DFT results

crystal & symmetry & system & measured & method & remark & net moment [μB/atom] \\
\hline
Ti2W3C2N3 & P3m1 & - & - & PBEsol+SOC & - & 0.06 \\
Sm2ZnGa & P4/mmm & - & - & HSE06 & - & 2.76 \\
Mn3Pd & Pm-3m & - & - & HSE06 & - & 2.94 \\
Mg2Mn2S3Se & R3m & - & - & r²SCAN+rVV10 & not the ground state & 1.25 \\
Fe2CoPtNi2 & P4mm & -0.8% biaxial strain in the (110) plane & - & PBEsol & - & 1.43 \\
Mn3Mo & Immm & - & - & PBEsol+SOC & - & 0.83 \\
MnHgCl2 & C2/m & (010) biaxial strain, ε = +0.8% & - & HSE06 & doubtful: it relaxed to a cell whose proportions differ from the given one's by over 8% & 0.00 \\
Sc3CoIn2 & P4/mmm & (110) biaxial strain, ε = +2.4% & - & PBEsol+SOC & - & 0.05 \\
Na2Fe2OS2 & I4/mmm & - & - & EV93 & - & 1.14 \\
CoPd3Ni4 & P4/mmm & - & - & r2SCAN & - & 0.77 \\
Fe3GaAl2 & P4/mmm & (001) biaxial strain, ε = -2.4% & - & AM05 & - & 0.35 \\
CaFe2Si2 & I4/mmm & +2% uniaxial strain along [100] & - & TPSS & - & 0.63 \\
NbCo5 & P-62m & - & - & r2SCAN & - & 1.03 \\
CsCoS2 & Immm & - & - & AM05 & - & 0.21 \\
CaCo2P2 & I4/mmm & - & - & HSE06 & - & 0.34 \\
HfCrPt4 & Pmmm & - & - & WC & not the ground state & 0.31 \\
MnP2 & P6/mmm & - & - & r²SCAN+rVV10 & not the ground state & 0.00 \\
Ta2Ti2CN3 & P3m1 & same cell size and shape as Ta2W2CN3 & - & r2SCAN & - & 0.20 \\
ErWO4 & Cmmm & - & - & PBEsol & doubtful & 0.33 \\
NiC2N2SeS & Cm & - & - & TASK & - & 0.29 \\
rhombohedral LaFeO3 & - & +2.4% biaxial strain in (0001), no Poisson relaxation & unstrained LaFeO3 (orthorhombic perovskite, Pnma): saturation moment per atom 0.0088 μB (single crystal, in a saturating field, weak ferromagnetic moment of canted antiferromagnet, bulk) & BEEF-vdW & - & 0.79 \\
MnV2S4 & P-1 & - & - & HSE12 & not the ground state & 0.00 \\
Co2CrSe4 & P-42m & - & - & vdW-DF-cx & - & 0.28 \\
FePt2Ni & C2/m & - & - & PBEsol+SOC & - & 1.08 \\
CsNdO2 & R-3m & at 4 GPa & - & r²SCAN+SOC & - & 0.75 \\
Ca2IrNiO6 & I4/m & - & - & r2SCAN & doubtful: the cell isn't fully relaxed & 0.50 \\
TiAgCu & I4mm & on the lattice of ZrAgCu & - & HSE06 & - & 0.27 \\
Co3N & P6322 & (11-20) biaxial strain, ε = -1.5% & - & HISS & doubtful: the cell isn't fully relaxed & 1.68 \\
FePt2Cd & P4/mmm & - & - & r²SCAN+rVV10 & - & 0.98 \\
PrOF & P4/nmm & - & - & PBEsol & - & 0.67 \\
Ti4WCu3 & P4/mmm & same cell size and shape as Ti4WZn3 & - & LDA & doubtful: the smearing may have much effect on the result & 0.14 \\
RhCu & R-3m & on the lattice of PtCu & - & PBEsol & - & 0.00 \\